Calculated properties

At the PET-MAD-S 1.6 (machine-learned potential) level, Rb2BaZn2S4 (#2) (P-1 chemical order, 50% hetero-pairs) shows a Voigt–Reuss–Hill shear modulus of 13.85 GPa, a polycrystalline Young's modulus (Hill) of 35.22 GPa, a highest phonon frequency at q = 0 for the cell used in the calculation of 325.6 1/cm, a relative energy E_rel (reference: C2/m ordering) of 22.51 meV/atom, a Voigt-Reuss-Hill Poisson ratio ν_VRH of 0.271 and a polycrystalline P-wave velocity of 3.449 km s⁻¹.

At the AM05 level, Ga2In2As3Sb (#156) shows an E_f of -0.2 eV per atom.

At the DFT (r2SCAN) level, MnZn12 (Im-3) shows a DOS near EF (about ±0.4 eV) of 0.355 states/eV per atom, a spin polarization near the Fermi level of -9.72 % and a largest single-site spin moment (m_max) of 3.559 Bohr magnetons.

According to rev-vdW-DF2, YInCl6 (C2/m) has an absorption edge at α = 10 μm⁻¹ of 3.896 eV, a reflectivity R(λ = 589 nm) of 11.00 %, an index of refraction at 589 nm of 1.992, an extinction coefficient k at 589 nm of 0.000, an index of refraction at 193 nm of 1.909 and an extinction coefficient k at 193 nm of 0.928.

At the DFT (r2SCAN) level, LiScRhPt (#216) shows a theoretical density of 9.738 g/cm3, a ⟨dNN⟩ of 2.686 Å, a unit-cell parameter a of 6.203 Å and a ⟨dNN⟩ (Li site, 8-fold coordination) of 2.686 Å.

At the DFT (r2SCAN) level, NaHTe (#11) shows an effective mass of electrons of 0.53 mₑ.

According to DFT (r2SCAN), Li2CuPS4 (#7) has a hole conductivity effective mass (directional harmonic mean) of 1.497 mₑ.

At the DFT (r2SCAN) level, MgPb4Se5 (#166) shows a hole conductivity effective mass (directional harmonic mean) of 0.163 mₑ.